Calculated properties

Ta5N6 in No. 193, hydrogen hopping between interstitial positions | PBEsol on rescaled r2SCAN geometries (remark: not checked against measurements; the real crystal is probably full of vacancies, unlike this ideal one) | 3D migration energy barrier Em without zero-point correction 2.61 eV | Em for 3D diffusion (incl. r2SCAN ZPE) 2.56 eV
dititanium nitride in No. 136, iodine hopping between interstitial positions | PBEsol on rescaled r2SCAN geometries (remark: not checked against measurements; the lowest interstitial has a host atom off its site, which may take a high barrier to reach; in the undisturbed crystal it would dissolve less, bind to vacancies more strongly and perhaps move faster; the small cell strains the interstitial, raising its energy; the small cell strains the saddle, raising its energy; reaching this path from the most stable site may cost more) | 3D migration energy barrier Em without zero-point correction 2.17 eV | Em for 3D diffusion (incl. r2SCAN ZPE) 2.16 eV